Q: What does GGA-PBEsol give for Na3Mn2BiO6 (C2, monoclinic)?
A: The net magnetization is 0.00 Bohr magnetons per atom.